DFT results

Ca5ZnIn4 intermetallic in P4/mmm / PBEsol / formation energy: -0.45 eV/atom
B5N4As in Imm2 / HSE06 / formation energy: -0.55 eV/atom
γ-MoC, substitutional vanadium on the Mo site, substituted fraction x = 1/18 / PBEsol / mean density of states in a window of roughly ±0.4 eV centred on EF: 0.266 states/eV per atom
FePt3 intermetallic in P4/mmm, substitutional Sn on the Fe site, substituted fraction x = 1/8 / r²SCAN / mean density of states in a window of roughly ±0.4 eV centred on EF: 0.679 states/eV per atom / spin polarization near EF: -1.91 % / total magnetic moment per cell: 5.511 Bohr magnetons / largest local spin magnetic moment μ_spin: 3.639 Bohr magnetons
PtPd6Ag2 intermetallic in C2/m / r²SCAN / mean density of states in a window of roughly ±0.2 eV centred on EF: 1.357 states/eV per atom
platinum phosphide Pt5P2 in C2/c / r²SCAN+SOC (remark: doubtful: it includes the strain energy of another functional's geometry) / formation energy: -0.41 eV/atom
Pt4AlGa intermetallic in Pmc21 / SevenNet-l3i5 (machine-learned potential) / average volume per atom: 15.2 Å³ per atom
yttrium copper phosphide YCu4P2 in P42/mnm, (001) slab, film thickness 9.4 Å / PBEsol / mean density of states in a window of roughly ±0.2 eV centred on EF: 0.372 states/eV per atom
Cd2MgHg3Zn2S8 in C2 / PET-OMAD-S (machine-learned potential) / average volume per atom: 23.1 Å³ per atom
Fe8Ir intermetallic in I4/mmm, (110) slab, film thickness 12.1 Å / PET-OMat-S (machine-learned potential) / E_surf: 2.59 J/m2
calcium gallium oxide Ca3Ga2O6 in I4/mmm, (101) slab, film thickness 3.7 Å / LDA / electron affinity (EA): 3.65 eV
RbSb in P212121, (100) surface, 10.8 Å film / HISS / VBM depth below vacuum: 3.25 eV
hafnium zirconium titanium selenide Hf2ZrTiSe8 in C2/m / HSE06+D3 / mean Hf–neighbor distance (6 nearest neighbors): 2.653 Å / mean Zr–neighbor distance (6 nearest neighbors): 2.672 Å
TaNbWRu intermetallic in F-43m, (110) slab, film thickness 6.7 Å / r²SCAN / avg. NN distance rNN: 2.695 Å / z_max − z_min of the slab's atomic positions: 4.452 Å / shortest interatomic distance: 2.649 Å
silver aluminum oxide AgAlO2 in I-42d, (110) slab, film thickness 5.2 Å / LDA / calculated direct gap Eg,dir: 1.438 eV
potassium lithium mercury fluoride KLiHgF6 in P312, (11-20) slab, film thickness 8.1 Å / PBEsol (remark: doubtful: the cells may differ in a second way, such as a distortion that only some of them made, so their differences needn't come from the stated change) / VBM depth below vacuum: 7.72 eV
Ge5Si9C2 in Cm, substitutional Pb on the Si site (site 6 of 9), substituted fraction x = 1/27 / SCAN+rVV10 (remark: doubtful: it includes the strain energy of another functional's geometry) / ΔE_sub: 1.60 eV
SrPbCrReO6 in F-43m / r²SCAN (remark: doubtful) / total magnetic moment per atom: 0.10 μ_B/atom
calcium rhodium fluoride CaRhF6 in R-3, substitutional La on the Ca site, substituted fraction x = 1/4 / mTASK / total magnetic moment per cell: 3 Bohr magnetons / largest local spin magnetic moment μ_spin: 0.613 Bohr magnetons
Ba3Pd3Cu intermetallic, (001)-oriented slab, approximately 15 Å thick, indexed in the ordered unit cell, with Zn on the outermost Pd sites / r²SCAN / mean density of states in a window of roughly ±0.2 eV centred on EF: 0.631 states/eV per atom
scandium indium nitride Sc2InN3 in P4/nmm, substitutional Si on the N site (next to 1 In and 5 Sc), 16.7% Si substitution / PBEsol / unit-cell parameter a: 3.157 Å / lattice constant c: 16.36 Å / average of the 6 shortest interatomic distances from the doping site: 2.779 Å / atomic volume change ΔΩ/Ω0: 16.47 %
W4NiIr5Co6 intermetallic in Cmc21, two solute atoms far from each other / MACE-MPA-0 (machine-learned potential) / energy of the pair relative to the two isolated defects: -0.065 eV
LaIrCu intermetallic in C2/m, neutral missing Ir atom, 36-atom simulation cell, with respect to the elemental phases / r²SCAN+D3(BJ) / formation energy E_f: 2.30 eV
Ca2Bi3 intermetallic in C2/m, (010) slab, film thickness 9.0 Å / HSE06 / calculated energy band gap: 0.00 eV